Simulation summary

Q: What does r2SCAN+rVV10 give for an In dopant on a Sn site (InSn) (site 2 of 2) in Hf₃S₅Se₅Sn₂ in P3m1, No. 156 (substituted fraction x = 1/6)?
A: The ΔE_sub is 0.35 eV.

Q: What does PBEsol give for a Zn dopant on an Ag site (ZnAg) in AgAl₆Sr in P4/mmm, No. 123 (substituted fraction x = 1/4)?
A: The ΔE_sub is 0.38 eV.

Task: estimate the PBEsol result for a Cd dopant on an Al site (CdAl) in Al₄CuNi₃ in Im-3m, No. 229 (substituted fraction x = 1/16) (remark: doubtful).
Answer: ΔE_sub 1.47 eV

Task: estimate the HSE06 result for Pb substituting for Sb (site 2 of 2) in La8Sb5Te in I-4 (1 in 10).
Answer: ΔE_sub 1.27 eV

Q: What does HSE06 give for an In dopant on a Mg site (InMg) in MgPdRhZn in F-43m, No. 216 (substituted fraction x = 1/8) (remark: doubtful)?
A: The ΔE_sub is 0.03 eV.

Task: estimate the HSE06 result for a Nb dopant on a Si site (NbSi) in X1-La₂O₅Si (substituted fraction x = 1/4).
Answer: ΔE_sub 2.67 eV

Task: estimate the MACE-MPA-0 (machine-learned potential) result for a Ga dopant on a B site (GaB) in AgBC₄N₄ in P-43m, No. 215 (substituted fraction x = 1/4).
Answer: ΔE_sub 2.10 eV

Q: What does PET-OMat-S (machine-learned potential) give for a Cd dopant on a Sc site (CdSc) in O₄Sc₂Sr in Fd-3m, No. 227 (substituted fraction x = 1/8)?
A: The ΔE_sub is 7.48 eV.

Q: What does PBEsol give for an As dopant on a P site (AsP) (next to 6 Hf and 3 Os) in HfOsP in P31m, No. 157 (substituted fraction x = 1/9)?
A: The ΔE_sub is 1.03 eV.

Q: What does PBEsol give for a Sr dopant on a vanadium site (Sr_V) in Cu3Au-type Pt₃V (substituted fraction x = 1/8)?
A: The ΔE_sub is 0.69 eV.

Task: estimate the r²SCAN result for P substituting for S in AgCuHgGeS4 in I-4 (1 in 16).
Answer: ΔE_sub 1.12 eV

Q: What does optB88-vdW give for a La dopant on a Lu site (LaLu) in CLu₃Tl in Pm-3m, No. 221 (substituted fraction x = 1/24) (remark: doubtful: it includes the strain energy of another functional's geometry)?
A: The ΔE_sub is 0.93 eV.

Q: What does r²SCAN give for Al substituting for Zn in LiZn2GaS4 in I-42m (1 in 8)?
A: The ΔE_sub is 1.35 eV.

Task: estimate the SOGGA11 result for a Lu dopant on an Y site (LuY) (5-fold site) in Ir₃Y₅ in Cc, No. 9 (substituted fraction x = 1/20) (remark: doubtful: it includes the strain energy of another functional's geometry).
Answer: ΔE_sub -0.06 eV

Task: estimate the SevenNet-l3i5 (machine-learned potential) result for an In dopant on a Si site (InSi) in CsCl-type RuSi in Pm-3m, No. 221 (substituted fraction x = 1/16).
Answer: ΔE_sub 2.24 eV

Task: estimate the HSE06 result for a Zr dopant on a Nb site (ZrNb) (15-fold site) in AlNb₅Sn₂ in C2/c, No. 15 (substituted fraction x = 1/20).
Answer: ΔE_sub -0.42 eV

Task: estimate the PBEsol result for a Si dopant on an In site (SiIn) (13-fold site) in GaIn₈Sn₆ in R-3, No. 148 (substituted fraction x = 1/16).
Answer: ΔE_sub 0.73 eV

Q: What does HSE06 give for a Na dopant on a Li site (NaLi) in Li₂Se₄SnSr in I-42m, No. 121 (substituted fraction x = 1/8) (remark: doubtful: it includes the strain energy of another functional's geometry)?
A: The ΔE_sub is 0.37 eV.

Q: What does rVV10 give for Br substituting for S in Ni5GeS2 in I4/mmm (1 in 8)?
A: The ΔE_sub is 0.60 eV.

Task: estimate the GAM result for an As dopant on a S site (AsS) (next to 3 Cr and 1 In) in Cr₄CuInS₈ in F-43m, No. 216 (substituted fraction x = 1/16) (remark: doubtful: it includes the strain energy of another functional's geometry).
Answer: ΔE_sub 1.96 eV

Task: estimate the PBEsol result for Te substituting for Sb in Cu3SbSe4 in I-42m (1 in 4).
Answer: ΔE_sub 0.87 eV

Task: estimate the PBEsol result for a Eu dopant on a Ca site (EuCa) in BiCaPd₆ in P4/mmm, No. 123 (substituted fraction x = 1/4).
Answer: ΔE_sub -0.31 eV

Task: estimate the SevenNet-0 (machine-learned potential) result for Ge substituting for Si (next to 4 Mn and 1 Si) in MnFeSi4 in P4/mmm (1 in 36).
Answer: ΔE_sub 0.43 eV

Q: What does optPBE-vdW give for a Sn dopant on a Cu site (SnCu) in chalcopyrite AlCuS₂ (substituted fraction x = 1/10) (remark: doubtful: it includes the strain energy of another functional's geometry)?
A: The ΔE_sub is 2.96 eV.